Calculated properties

trigonal TiPtS4 (P-3m1, trigonal), on the lattice of TiPtSe4 / HSE06+D3(BJ) / calculated lowest direct band-gap energy E_dir 0.894 eV
orthorhombic Ag2ZnSiS2Te2 (Fmm2, orthorhombic) / r²SCAN / calculated E_gap 0.2 eV
orthorhombic CuZn2Al (Pmm2, orthorhombic) / r²SCAN / electron-phonon mass enhancement parameter λ 0.274 / electron mean free path λ (300 K) 18.68 nm
CdCuOS (P4/nmm) / PBEsol / average DOS within approximately ±0.2 eV of the Fermi level 0.311 states/eV per atom / VRH shear modulus G 20.30 GPa / Hill Young's modulus EH 55.53 GPa / C11 193.4 GPa / C12 100.5 GPa / C13 32.27 GPa